Calculated properties

WRh2Cu, (100) film, about 8 Å thick ({110} on the underlying tetragonal axes), with Ni for the outermost Cu by DFT (PBEsol) → average nearest-neighbor distance 2.528 Å, thickness t measured between outermost atomic centres 5.806 Å, distance from a substituted site to the nearest host atom in the film 2.524 Å
MoPd2 in Cmcm, (100) surface, 16.4 Å film by DFT (r2SCAN) → average nearest-neighbor distance 2.735 Å, extent of the slab's atomic coordinates along the surface normal 15.15 Å, minimum atomic pair distance r_min 2.722 Å
V5Cr4 in I4/mmm, (100) surface, 8.7 Å film by DFT (r2SCAN) → average nearest-neighbor distance 2.408 Å, extent of the slab's atomic coordinates along the surface normal 7.453 Å, minimum atomic pair distance r_min 2.284 Å
BaIrNiCu in R3m, (11-20) surface, 6.3 Å film by DFT (PBEsol) → average nearest-neighbor distance 2.536 Å, extent of the slab's atomic coordinates along the surface normal 4.577 Å, minimum atomic pair distance r_min 2.356 Å